trigonal NaTlZn2P2 in P-3m1 was studied in r²SCAN, where its bulk modulus equals 47 GPa. Within HSE, BaAu2 in P6/mmm is found to have a bulk modulus of 45 GPa. Within r²SCAN, monoclinic SrSbO3 in C2/m is found to have a bulk modulus of 142 GPa. triclinic ZrICl in P1 (P1 ordered phase) was studied in PET-MAD-S 1.6+D3(BJ) (machine-learned potential), where its bulk modulus equals 25 GPa. orthorhombic PtPd2Al in Fmmm was studied in EAM (force field) (remark: doubtful), where its bulk modulus equals 202 GPa. Within MACE-MPA-0 (machine-learned potential), SrAuO2 in R-3m is found to have a bulk modulus of 52 GPa. Within LDA, Ga3N2As in I-4m2 is found to have a bulk modulus of 132 GPa. tetragonal AlCoNi2C in P4/mmm was studied in PET-OMat-S (machine-learned potential), where its bulk modulus equals 211 GPa. tetragonal Ti5WMn4 in P4/mmm was studied in GGA-PBEsol, where its bulk modulus equals 201 GPa. Within HSE, rock-salt LaS in Fm-3m is found to have a bulk modulus of 88 GPa. Experimentally, it has a bulk modulus of 83 GPa (fcc). trigonal Ga2Al4Sb3As3 in P3m1 was studied in GAM, where its bulk modulus equals 49 GPa. monoclinic Sc6Bi4SeS in C2 was studied in PET-MAD-S 1.6 (machine-learned potential), where its bulk modulus equals 65 GPa.